First-principles data

Within DFT-r2SCAN, Zr₂As (No. 139) is found to have an occupation n_4d per Zr atom of 3.2, a Zr 4d-band center vs. EF (occupied states) of -2.11 eV, an occupation n_4s per As atom of 1.5, an As 4s-band center vs. EF (occupied states) of -12.00 eV, an occupation n_4p per As atom of 3.7 and an As 4p-band center vs. EF (occupied states) of -4.17 eV.
Ba₃PdAs (No. 14) was studied in r2SCAN+rVV10, where its occupation n_5p per Ba atom equals 6.0, its Ba 5p-band center vs. EF (occupied states) equals -14.14 eV, its occupation n_4d per Pd atom equals 9.7, its Pd 4d-band center vs. EF (occupied states) equals -2.71 eV, its occupation n_4s per As atom equals 1.8 and its As 4s-band center vs. EF (occupied states) equals -9.82 eV.
HgRhF6 (R-3) was studied in DFT-r2SCAN, where its occupation n_5d per Hg atom equals 9.9, its centre of gravity of the occupied Hg 5d states with respect to the top of the valence band equals -4.69 eV, its occupation n_4d per Rh atom equals 6.6, its centre of gravity of the occupied Rh 4d states with respect to the top of the valence band equals -3.31 eV, its occupation n_2p per F atom equals 5.6 and its centre of gravity of the occupied F 2p states with respect to the top of the valence band equals -3.83 eV.
C₆H₄CuN₄O₂ (No. 14) was studied in r2SCAN+rVV10, where its occupation n_3d per Cu atom equals 9.3, its centre of gravity of the occupied Cu 3d states with respect to the top of the valence band equals -2.22 eV, its occupation n_2p per C atom equals 2.6, its centre of gravity of the occupied C 2p states with respect to the top of the valence band equals -5.52 eV, its occupation n_2p per O atom equals 4.7 and its centre of gravity of the occupied O 2p states with respect to the top of the valence band equals -3.72 eV.
Within r2SCAN+U, Cs₂Ca₂NpO₆ (No. 12) is found to have an occupation n_2p per O atom of 4.9 and a centre of gravity of the occupied O 2p states with respect to the top of the valence band of -1.57 eV.
Within DFT-r2SCAN, LaNi2RuGa4 (R-3m) is found to have an occupation n_5d per La atom of 2.1, a La 5d-band center vs. EF (occupied states) of -1.98 eV, an occupation n_4f per La atom of 0.1, a La 4f-band center vs. EF (occupied states) of -1.30 eV, an occupation n_3d per Ni atom of 8.9 and a Ni 3d-band center vs. EF (occupied states) of -1.98 eV.
LaCuSbO (No. 129) was studied in DFT-r2SCAN, where its occupation n_5s per Sb atom equals 1.7, its Sb 5s-band center vs. EF (occupied states) equals -9.26 eV, its occupation n_5p per Sb atom equals 3.9, its Sb 5p-band center vs. EF (occupied states) equals -2.40 eV, its occupation n_2p per O atom equals 4.7 and its O 2p-band center vs. EF (occupied states) equals -3.91 eV.
Within DFT-r2SCAN, La₂Si₂O₇ (No. 14) is found to have an occupation n_2p per O atom of 5.0 and a centre of gravity of the occupied O 2p states with respect to the top of the valence band of -2.01 eV.
Within DFT-r2SCAN, ordered Cu₄Te₀.₅S₂.₅ (No. 216) is found to have an occupation n_3d per Cu atom of 9.7, a Cu 3d-band center vs. EF (occupied states) of -2.36 eV, an occupation n_5s per Te atom of 1.8, a Te 5s-band center vs. EF (occupied states) of -11.30 eV, an occupation n_5p per Te atom of 4.7 and a Te 5p-band center vs. EF (occupied states) of -2.70 eV.
YbNi₂B₂C (No. 139) was studied in DFT-r2SCAN, where its occupation n_5d per Yb atom equals 1.8, its occupation n_4f per Yb atom equals 13.6, its Yb 4f-band center vs. EF (occupied states) equals -0.38 eV, its occupation n_3d per Ni atom equals 8.7, its Ni 3d-band center vs. EF (occupied states) equals -2.50 eV and its occupation n_2p per B atom equals 2.6.
Within r2SCAN+rVV10, KSrScBr₆ (No. 163) is found to have an occupation n_3p per K atom of 6.0, a centre of gravity of the occupied K 3p states with respect to the top of the valence band of -11.73 eV, an occupation n_3d per Sc atom of 1.5, an occupation n_4p per Br atom of 5.6 and a centre of gravity of the occupied Br 4p states with respect to the top of the valence band of -1.16 eV.
Within r2SCAN+rVV10, FeVSe4 (Cm) is found to have an occupation n_3d per Fe atom of 6.6, a Fe 3d-band center vs. EF (occupied states) of -2.83 eV, an occupation n_3d per V atom of 3.9, a V 3d-band center vs. EF (occupied states) of -2.46 eV, an occupation n_4p per Se atom of 4.3 and a Se 4p-band center vs. EF (occupied states) of -3.48 eV.
BaAg2ZnF6 (P21/c) was studied in DFT-r2SCAN, where its occupation n_2p per F atom equals 5.8 and its centre of gravity of the occupied F 2p states with respect to the top of the valence band equals -3.47 eV.
Within r2SCAN+rVV10, C₁₂H₈N₂O₄Pd (No. 14) is found to have an occupation n_2p per C atom of 2.6, a centre of gravity of the occupied C 2p states with respect to the top of the valence band of -5.52 eV, an occupation n_2p per O atom of 4.7 and a centre of gravity of the occupied O 2p states with respect to the top of the valence band of -3.65 eV.
Within r2SCAN+rVV10, Rb₂TlTeSe (No. 11) is found to have an occupation n_4p per Rb atom of 6.0, a Rb 4p-band center vs. EF (occupied states) of -11.68 eV, an occupation n_6s per Tl atom of 1.6, a Tl 6s-band center vs. EF (occupied states) of -5.94 eV, an occupation n_6p per Tl atom of 1.6 and an occupation n_5s per Te atom of 1.8.
Na₂BaCeF₈ (No. 119) was studied in DFT-r2SCAN, where its occupation n_2p per F atom equals 5.6 and its centre of gravity of the occupied F 2p states with respect to the top of the valence band equals -1.13 eV.
Within r2SCAN+rVV10, C₁₇H₁₆BrNO₃S (No. 2) is found to have an occupation n_2p per C atom of 2.8, a centre of gravity of the occupied C 2p states with respect to the top of the valence band of -5.13 eV, an occupation n_1s per H atom of 0.7, a centre of gravity of the occupied H 1s states with respect to the top of the valence band of -5.80 eV, an occupation n_2p per O atom of 4.7 and a centre of gravity of the occupied O 2p states with respect to the top of the valence band of -4.09 eV.
MgRh₂Ga₂ (No. 127) was studied in DFT-r2SCAN, where its occupation n_4d per Rh atom equals 8.5, its Rh 4d-band center vs. EF (occupied states) equals -2.69 eV, its occupation n_4s per Ga atom equals 1.1, its Ga 4s-band center vs. EF (occupied states) equals -7.59 eV, its occupation n_4p per Ga atom equals 2.3 and its Ga 4p-band center vs. EF (occupied states) equals -3.96 eV.
Within DFT-r2SCAN, FrLi(NH₂)₂ (No. 180) is found to have an occupation n_2p per N atom of 4.5, a centre of gravity of the occupied N 2p states with respect to the top of the valence band of -2.54 eV, an occupation n_1s per H atom of 0.5 and a centre of gravity of the occupied H 1s states with respect to the top of the valence band of -5.71 eV.
Within DFT-r2SCAN, PbZrO₃ (No. 55) is found to have an occupation n_6s per Pb atom of 1.8, a centre of gravity of the occupied Pb 6s states with respect to the top of the valence band of -5.57 eV, an occupation n_6p per Pb atom of 0.9, a centre of gravity of the occupied Pb 6p states with respect to the top of the valence band of -3.02 eV, an occupation n_4d per Zr atom of 1.8 and a centre of gravity of the occupied Zr 4d states with respect to the top of the valence band of -3.38 eV.
C₇H₆AgF₃N₄O₃S (No. 4) was studied in r2SCAN+rVV10, where its occupation n_2p per N atom equals 3.4, its centre of gravity of the occupied N 2p states with respect to the top of the valence band equals -5.76 eV, its occupation n_1s per H atom equals 0.6, its centre of gravity of the occupied H 1s states with respect to the top of the valence band equals -7.61 eV, its occupation n_3p per S atom equals 1.4 and its centre of gravity of the occupied S 3p states with respect to the top of the valence band equals -7.12 eV.
Within r2SCAN+rVV10, RbKCaCl₄ (No. 107) is found to have an occupation n_4p per Rb atom of 6.0, a centre of gravity of the occupied Rb 4p states with respect to the top of the valence band of -8.63 eV, an occupation n_3p per K atom of 6.0, a centre of gravity of the occupied K 3p states with respect to the top of the valence band of -11.65 eV, an occupation n_3p per Cl atom of 5.8 and a centre of gravity of the occupied Cl 3p states with respect to the top of the valence band of -0.99 eV.
Si(NH2)2F2 (C2/m) was studied in r2SCAN+rVV10, where its occupation n_2p per F atom equals 5.7 and its centre of gravity of the occupied F 2p states with respect to the top of the valence band equals -3.57 eV.
Mg₂BeCl₆ (No. 15) was studied in r2SCAN+rVV10, where its occupation n_3p per Cl atom equals 5.6 and its centre of gravity of the occupied Cl 3p states with respect to the top of the valence band equals -1.35 eV.
HfZrTiNi₄As₄ (No. 6) was studied in DFT-r2SCAN, where its occupation n_5d per Hf atom equals 3.2, its Hf 5d-band center vs. EF (occupied states) equals -3.31 eV, its occupation n_4d per Zr atom equals 3.2, its Zr 4d-band center vs. EF (occupied states) equals -3.12 eV, its occupation n_3d per Ti atom equals 3.0 and its Ti 3d-band center vs. EF (occupied states) equals -2.37 eV.
La3CuGe3 (Imm2) was studied in DFT-r2SCAN, where its occupation n_5d per La atom equals 2.1, its La 5d-band center vs. EF (occupied states) equals -1.89 eV, its occupation n_4f per La atom equals 0.1, its La 4f-band center vs. EF (occupied states) equals -1.52 eV, its occupation n_3d per Cu atom equals 9.7 and its Cu 3d-band center vs. EF (occupied states) equals -3.31 eV.
Within r2SCAN+rVV10, SrCd₂Br₆·8H₂O (No. 18) is found to have an occupation n_4p per Br atom of 5.6 and a centre of gravity of the occupied Br 4p states with respect to the top of the valence band of -1.15 eV.
RhPtZnAl (No. 216) was studied in DFT-r2SCAN, where its occupation n_4d per Rh atom equals 8.6, its Rh 4d-band center vs. EF (occupied states) equals -3.07 eV, its occupation n_5d per Pt atom equals 9.1, its Pt 5d-band center vs. EF (occupied states) equals -4.49 eV, its occupation n_3d per Zn atom equals 10 and its Zn 3d-band center vs. EF (occupied states) equals -7.91 eV.
Within DFT-r2SCAN, Rh₃Ga₅ (No. 2) is found to have an occupation n_4d per Rh atom of 8.4, a Rh 4d-band center vs. EF (occupied states) of -3.13 eV, an occupation n_4s per Ga atom of 1.0, a Ga 4s-band center vs. EF (occupied states) of -7.13 eV, an occupation n_4p per Ga atom of 2.0 and a Ga 4p-band center vs. EF (occupied states) of -4.28 eV.
Within DFT-r2SCAN, K₂Cr₂HAsO₁₀ (No. 154) is found to have an occupation n_4s per As atom of 0.5, a centre of gravity of the occupied As 4s states with respect to the top of the valence band of -8.98 eV, an occupation n_4p per As atom of 1.2, a centre of gravity of the occupied As 4p states with respect to the top of the valence band of -4.92 eV, an occupation n_2p per O atom of 4.7 and a centre of gravity of the occupied O 2p states with respect to the top of the valence band of -2.02 eV.
Within DFT-r2SCAN, Fe3Co (Imma) is found to have an occupation n_3d per Fe atom of 6.8, a Fe 3d-band center vs. EF (occupied states) of -2.51 eV, an occupation n_3d per Co atom of 7.7 and a Co 3d-band center vs. EF (occupied states) of -2.78 eV.
RbHgAuS₂ (No. 13) was studied in r2SCAN+rVV10, where its occupation n_4p per Rb atom equals 6.0, its centre of gravity of the occupied Rb 4p states with respect to the top of the valence band equals -11.02 eV, its occupation n_5d per Hg atom equals 10, its centre of gravity of the occupied Hg 5d states with respect to the top of the valence band equals -6.73 eV, its occupation n_5d per Au atom equals 9.5 and its centre of gravity of the occupied Au 5d states with respect to the top of the valence band equals -3.47 eV.